{"formula": "TiN(111), with a full layer of O in the places of the next N, and H on one O in three", "case": "H2O adsorbed on a full inhibitor layer of trimethoxy(propyl)silane (bound by Si(nPr)(OMe)3 + H* → SiC5H13O2* + CH4O; 1.8 per nm²), 1.62 nm² cell", "xc": "r2SCAN+rVV10", "d_min(H_molecule–O_surface) [angstrom]": 1.95, "net Bader charge of the adsorbed molecule [e]": -0.02}